First-principles data

Crystal & System & Theory & Calculated band gap [eV] \\
\hline
thortveitite-type Mg$_2$As$_2$O$_7$ & +2% biaxial strain parallel to (001), zero out-of-plane strain & DFT-PBEsol & 2.60 \\